Formula; Case; Method; Remark; Work function (WF) [eV]; Change in work function from the unmodified surface [eV]
H/c-TaN(100) (cubic phase) with 1.3 H atoms nm⁻² adsorbed on the originally clean surface; periodic surface cell, 0.77 nm² in area; RPBE//r2SCAN+rVV10; the starting surface has a lower form; 3.40; 0.46